Computed values

| crystal | space group | case | theory | result |
|---|---|---|---|---|
| K3Al2As3 | #11 | - | r2SCAN+rVV10 and r2SCAN | effective longitudinal optical phonon frequency 22 meV |
| CsRe(H3PO4)(HPO4)2 | #2 | - | r2SCAN and HSE06 | static k value 6.2 |
| sillenite Bi12TiO20 | - | Bi 4f core level, reference: bismuth, in space group 166 | r²SCAN | core-electron binding energy (CEBE) measured from the VB top 157.09 eV; chemical shift of the core level 0.09 eV; initial-state contribution to the core-level shift -1.12 eV; screening contribution to ΔEB 1.20 eV |
| Ba2AgCo3F12 | C2/m | - | r2SCAN+U | maximum phonon wavenumber 674 cm^-1; highest LO phonon frequency at Γ 674 cm^-1 |